Simulation summary

r²SCAN+rVV10 with HSE06 band edges run on R3m barium titanate (11-20) on P4_2/nmc zinc phosphide (100) finished: valence band step from Zn3P2 to BaTiO3 = -3.35 eV, conduction band step from Zn3P2 to BaTiO3 = -0.854 eV
r²SCAN+rVV10 with HSE06 band edges run on P3221 SiO2(10-10) on Pcca BiGaO3(100), fit 2 finished: valence band step from BiGaO3 to SiO2 = -1.72 eV, conduction band step from BiGaO3 to SiO2 = 3.21 eV
r²SCAN+rVV10 with HSE06 band edges run on Pnma strontium stannate (001) on P4_2/mnm tin dioxide (100) finished: valence band step from SnO2 to SrSnO3 = -0.335 eV, conduction band step from SnO2 to SrSnO3 = 0.386 eV
r²SCAN+rVV10 with HSE06 band edges run on Pm-3m barium zirconate (100) on I4/mmm Ba2ZrO4(001) finished: valence band step from Ba2ZrO4 to BaZrO3 = -0.108 eV, conduction band step from Ba2ZrO4 to BaZrO3 = -0.0391 eV
r²SCAN+rVV10 with HSE06 band edges run on P4/nmm tungsten trioxide (001) on P2_1/c lanthanum disilicate (011) finished: valence band step from La2Si2O7 to WO3 = -1.48 eV, conduction band step from La2Si2O7 to WO3 = -6.77 eV
r²SCAN+rVV10 with HSE06 band edges run on Pbcm thallium fluoride (100) on Pm-3m lanthanum aluminate (110) finished: valence band step from LaAlO3 to TlF = 1.27 eV, conduction band step from LaAlO3 to TlF = -0.107 eV
r²SCAN+rVV10 with HSE06 band edges run on Fm-3m silver chloride (110) on P2_1/c tricalcium tungstate (001) finished: valence band step from Ca3WO6 to AgCl = 1.24 eV, conduction band step from Ca3WO6 to AgCl = -1.02 eV
r²SCAN+rVV10 with HSE06 band edges run on Pnma SrHfO3(010) on I4mm BaSrTi2O6(110) [perovskite (100)] finished: valence band step from BaSrTi2O6 to SrHfO3 = -0.410 eV, conduction band step from BaSrTi2O6 to SrHfO3 = 2.03 eV